DFT results

NiCuAl (Cmcm), +2.4% biaxial strain in the (010) plane, other dimensions held; DFT-PBEsol; lowest optical phonon at the zone centre (negative if imaginary): 83.74 cm⁻¹
rhombohedral LaPdAg2 (R3m); DFT-HSE06; lowest optical phonon at the zone centre (negative if imaginary): 51.45 cm⁻¹
monoclinic Rb2AuCuTe2 (C2/m); rev-vdW-DF2; lowest optical phonon at the zone centre (negative if imaginary): 14.89 cm⁻¹
rhombohedral VSe2 (R-3m); r2SCAN+D3(BJ); lowest optical phonon at the zone centre (negative if imaginary): 127.1 cm⁻¹